Calculated properties

formula & space group & theory & total magnetic moment per atom [μB per atom] \\
\hline
KPb2V3O12 & R-3c & r2SCAN+U & 0.00 \\